Ba2HfNbTe6 in P21/c by r2SCAN meta-GGA (remark: the magnetic order is undecided) → largest atomic moment 0.86 μB, magnetisation 0.04 T, size of the spin polarisation at Fermi level 65 %, lead of parallel spins over the best other order 1 meV per magnetic atom
CrSn in R3 by r2SCAN meta-GGA → largest atomic moment 3.65 μB, magnetisation 0.00 T, size of the spin polarisation at Fermi level 0.00 %, lead of parallel spins over the best other order -155 meV per magnetic atom
IrSiO4 in P1 by r2SCAN meta-GGA → largest atomic moment 0.25 μB, magnetisation 0.00 T, size of the spin polarisation at Fermi level 0.00 %, lead of parallel spins over the best other order -8 meV per magnetic atom
Au2(O2)F6 in C2 by r²SCAN+rVV10 (remark: the magnetic order is undecided) → largest atomic moment 0.58 μB, magnetisation 0.00 T, lead of parallel spins over the best other order -4 meV per magnetic atom
Cr2SnTe5 in Cmcm by r²SCAN+rVV10 → largest atomic moment 3.02 μB, magnetisation 0.28 T, size of the spin polarisation at Fermi level 32 %, lead of parallel spins over the best other order 14 meV per magnetic atom
VSiF7 in P-1 by r²SCAN+U+rVV10 → largest atomic moment 1.53 μB, magnetisation 0.00 T, lead of parallel spins over the best other order -13 meV per magnetic atom
FeAl2Ge in P63/mmc by r2SCAN meta-GGA (remark: the magnetic order is undecided) → largest atomic moment 0.14 μB, magnetisation 0.03 T, size of the spin polarisation at Fermi level 19 %, lead of parallel spins over the best other order 1 meV per magnetic atom
CuMgMo2N2 in P63/mmc by r2SCAN meta-GGA (remark: the magnetic order is undecided) → largest atomic moment 0.15 μB, magnetisation 0.00 T, size of the spin polarisation at Fermi level 0.00 %, lead of parallel spins over the best other order -0.5 meV per magnetic atom